Formula & Space group & Case & Method & Mean radial displacement of the defect's first coordination shell (positive outward) [Å] & Largest host-atom relaxation distance [Å] \\
\hline
Nb5MoSn2 & P-4m2 & neutral Nb vacancy (site 1 of 2), 32-atom cell & r²SCAN & 0.010 & 0.058 \\
Ta$_{2}$NbV$_{3}$N$_{6}$ & P-6 & neutral niobium antisite on the tantalum site (Nb$_\text{Ta}$) (site 1 of 2), supercell of 36 atoms & r²SCAN & 0.011 & 0.012 \\
CoCuAl$_{6}$ & Pmmm & neutral cobalt vacancy (V$_\text{Co}$), supercell of 32 atoms & r²SCAN & -0.004 & 0.110 \\
ordered Mg$_{0.8}$Zn$_{0.2}$In & P-1 & neutral indium vacancy (V$_\text{In}$) (next to 4 In, 7 Mg and 1 Zn), supercell of 30 atoms & r²SCAN & -0.072 & 0.343 \\
ordered Cd$_{0.875}$Zn$_{0.125}$Se$_{0.125}$Te$_{0.875}$ & R3m & neutral tellurium antisite on the cadmium site (Te$_\text{Cd}$) (site 3 of 7), supercell of 48 atoms & r²SCAN & 0.176 & 0.425 \\
Ti$_{2}$NbMo$_{5}$ & I4/mmm & neutral molybdenum antisite on the niobium site (Mo$_\text{Nb}$), supercell of 32 atoms & r²SCAN & -0.026 & 0.026 \\
ordered Ga$_{0.625}$Al$_{0.375}$As & R3m & neutral aluminum antisite on the arsenic site (Al$_\text{As}$) (site 6 of 8), supercell of 48 atoms & r²SCAN & 0.076 & 0.101 \\
NaMoCl$_{6}$ & R-3 & neutral sodium vacancy (V$_\text{Na}$), supercell of 32 atoms & r²SCAN & -0.031 & 0.106 \\
V$_{2}$Al$_{3}$ & C2/m & neutral vanadium vacancy (Vac$_\text{V}$), supercell of 30 atoms & r²SCAN & -0.043 & 0.230 \\
MgNiAu$_{6}$ & P4/mmm & neutral magnesium antisite on the gold site (Mg$_\text{Au}$) (site 1 of 2), supercell of 32 atoms & r²SCAN & -0.013 & 0.107 \\
stannite MgCu$_{2}$SnSe$_{4}$ & - & neutral selenium vacancy (V$_\text{Se}$), supercell of 32 atoms & r²SCAN & 0.584 & 1.785 \\
InGa2AlSb4 & P-42m & neutral Al vacancy, 32-atom cell & r²SCAN & -0.256 & 0.324 \\
ordered CdS$_{0.125}$Se$_{0.875}$ & P3m1 & neutral cadmium vacancy (V$_\text{Cd}$) (site 6 of 8), supercell of 48 atoms & r²SCAN & -0.185 & 0.262 \\
In$_{5}$Al$_{2}$Sb$_{7}$ & P1 & neutral antimony vacancy (V$_\text{Sb}$) (site 1 of 4), supercell of 28 atoms & r²SCAN & -0.290 & 0.805 \\
SrPtAl$_{6}$ & P4/mmm & neutral platinum antisite on the aluminum site (Pt$_\text{Al}$) (5-fold site), supercell of 32 atoms & r²SCAN & -0.117 & 0.133 \\
Ta$_{2}$WRu & Fm-3m & neutral ruthenium antisite on the tungsten site (Ru$_\text{W}$), supercell of 32 atoms & r²SCAN & 0.009 & 0.027 \\